{"formula": "cubic beryllium sulfate", "sg": "P-43n", "xc": "r²SCAN", "net magnetization [μB/atom]": 0.00}
{"formula": "KMoS2", "sg": "P-1", "xc": "r²SCAN", "net magnetization [μB/atom]": 0.00}
{"formula": "KFeS2", "sg": "C2/c", "xc": "r²SCAN", "net magnetization [μB/atom]": 0.00}
{"formula": "RbLuTiO4", "sg": "P21/m", "xc": "GGA-PBE", "net magnetization [μB/atom]": 0.00}
{"formula": "orthorhombic BaBiO2Cl", "sg": "Cmcm", "xc": "r2SCAN+rVV10", "net magnetization [μB/atom]": 0.00}
{"formula": "monoclinic potassium dithiomolybdate", "sg": "C2/c", "xc": "r2SCAN+rVV10", "net magnetization [μB/atom]": 0.00}
{"formula": "trigonal Cs8Fe2O3Se4", "sg": "P-3m1", "xc": "r2SCAN+rVV10", "net magnetization [μB/atom]": 0.00}
{"formula": "MgHfO3", "sg": "R32", "xc": "PBE0", "net magnetization [μB/atom]": 0.00}
{"formula": "tetragonal CaU2N4", "sg": "P4/mmm", "xc": "r²SCAN", "net magnetization [μB/atom]": 0.00}
{"formula": "Np3Ga8", "sg": "P6/mmm", "xc": "r²SCAN", "net magnetization [μB/atom]": 1.23}
{"formula": "tetragonal K4Si5", "sg": "I4", "xc": "r²SCAN", "net magnetization [μB/atom]": 0.00}
{"formula": "orthorhombic ThMn2SiC", "sg": "Cmcm", "xc": "r²SCAN", "net magnetization [μB/atom]": 0.00}
{"formula": "monoclinic NiV2S4", "sg": "C2/m", "xc": "GGA-PBE", "net magnetization [μB/atom]": 0.00}
{"formula": "orthorhombic La2MnGe6", "sg": "Amm2", "xc": "r²SCAN", "net magnetization [μB/atom]": 0.00}
{"formula": "orthorhombic Li2Mg3Ge2", "sg": "Ibam", "xc": "r²SCAN", "net magnetization [μB/atom]": 0.00}
{"formula": "alpha-quartz BeF2", "sg": "P3121", "xc": "r2SCAN+U", "net magnetization [μB/atom]": 0.00}
{"formula": "BaFe2HgAs2", "sg": "P4mm", "xc": "r²SCAN", "net magnetization [μB/atom]": 0.00}
{"formula": "Ba2CeO4", "sg": "Pbam", "xc": "r²SCAN", "net magnetization [μB/atom]": 0.00}
{"formula": "monoclinic MgH(BH4)", "sg": "P21", "xc": "r²SCAN", "net magnetization [μB/atom]": 0.00}
{"formula": "cubic potassium hexachloroplumbate", "sg": "Fm-3m", "xc": "r2SCAN+rVV10", "net magnetization [μB/atom]": 0.00}
{"formula": "FeAl2BO6", "sg": "Pmn21", "xc": "r2SCAN+U", "net magnetization [μB/atom]": 0.00}
{"formula": "Ti5Al3N", "sg": "P63/mcm", "xc": "r²SCAN", "net magnetization [μB/atom]": 0.00}
{"formula": "monoclinic calcium carbide-III", "xc": "r²SCAN", "net magnetization [μB/atom]": 0.00}
{"formula": "triclinic CuFeF5", "sg": "P-1", "xc": "GGA-PBE", "net magnetization [μB/atom]": 0.00}
{"formula": "Zr3N4", "sg": "Pnma", "xc": "r²SCAN", "net magnetization [μB/atom]": 0.00}
{"formula": "hexagonal cesium sulfide", "sg": "P63/mmc", "xc": "r2SCAN+rVV10", "net magnetization [μB/atom]": 0.00}
{"formula": "tetragonal Li2Ag4S3", "sg": "I-42m", "xc": "r²SCAN", "net magnetization [μB/atom]": 0.00}
{"formula": "hexagonal MnFeAs", "sg": "P-62m", "xc": "r²SCAN", "net magnetization [μB/atom]": 0.00}
{"formula": "orthorhombic CaCdSn", "sg": "Pnma", "xc": "GGA-PBE", "net magnetization [μB/atom]": 0.00}
{"formula": "rhombohedral ThHfN2", "sg": "R-3m", "xc": "r²SCAN", "net magnetization [μB/atom]": 0.00}
{"formula": "Sr2MgWO6", "sg": "I4/m", "xc": "r2SCAN+rVV10", "net magnetization [μB/atom]": 0.00}
{"formula": "cubic LuPd2Sb", "sg": "Fm-3m", "xc": "GGA-PBE", "net magnetization [μB/atom]": 0.00}